With RPBE, we obtain for Zr at the Σ9 (221)[1-10] symmetric tilt grain boundary in fcc Cu (one solute atom per 0.77 nm²) (remark: only its sign in r2SCAN was checked against measurements) a Rice-Wang change in cleavage work per impurity atom (negative when embrittling), impurity at its minimum-energy site on either cleaved surface of 0.47 eV.
With r²SCAN, we obtain for silicon at the Σ17 (530)[001] symmetric tilt boundary of bcc Mo (areal solute density 1/0.87 nm⁻²) (remark: only its sign was checked against measurements) a Rice-Wang ΔW_sep per solute, no solute migration to a better surface site after cleavage (< 0 embrittling) of -0.90 eV and a work of separation with solute minus that without, per area (solute not moved to another surface site after cleavage) of -0.17 J/m².